Simulation summary

At the DFT-PBEsol level, S substituting for F in SrMoF6 (space group Fm-3m) (1 in 24) shows a density of states within about 0.4 eV of the Fermi level of 0.461 states/eV per atom, a spin polarisation near the Fermi level of 98.73 %, a net spin moment of the cell of 7 μB and a largest spin moment on one atom of 1.242 μB.
At the rVV10 level, Te_Se (site 1 of 3) in Nb2Mo2S5Se3 (space group P1) (1 in 6) shows a substitution energy of 0.67 eV.
According to r²SCAN+rVV10, Pb_Ta (site 2 of 2) in SrTa4O11 (space group P6322) (1 in 8) has a substitution energy of 9.72 eV.
At the DFT-r2SCAN level, Mg4In3 (space group P63/m) shows a volume of 23.0 Å³ per atom.
At the DFT-HSE06 level, Vac_Zn⁰ in Zn2Si3O8 (space group C2/m) (26-atom cell, from the pure elements) (remark: doubtful: it includes the strain energy of another functional's geometry) shows a defect formation energy of 5.96 eV.
According to MACE-MPA-0 (machine-learned potential), I_Te (6-fold site) in hexagonal Sb2Te (space group P-3m1) (1 in 12) (remark: doubtful: it includes the strain energy of another functional's geometry) has a substitution energy of 0.13 eV.
At the DFT (LDA) level, the germanium oxide(100) surface (space group Pnma) (9.7 Å film) (remark: doubtful: it includes the strain energy of another functional's geometry) shows a surface energy of 1.10 J/m².
According to HISS, IrSn (space group P-3m1) has a density of states within about 0.4 eV of the Fermi level of 0.282 states/eV per atom.
At the DFT-PBEsol level, Co_Pt (site 1 of 3) in Sr2Pt4Ga3As (space group C222) (1 in 12) shows a spin polarisation near the Fermi level of -0.26 %, a net spin moment of the cell of 0.849 μB and a largest spin moment on one atom of 0.843 μB.
According to DFT (LDA), the NbRh3(311) surface (space group Pm-3m) (7.0 Å film) has a density of states within about 0.2 eV of the Fermi level of 1.076 states/eV per atom.
At the DFT-PBEsol level, a (100) film of Cd2HgTe3 (about 14 Å thick ({11-20} on the underlying hexagonal axes)) shows an ionization potential of 5.14 eV.
According to DFT-HSE06, As_S (site 3 of 3) in Y3NiAlS7 (space group P63) (1 in 14) has a calculated gap between filled and empty levels of 1.289 eV, a net spin moment of the cell of 3 μB and a largest spin moment on one atom of 1.378 μB.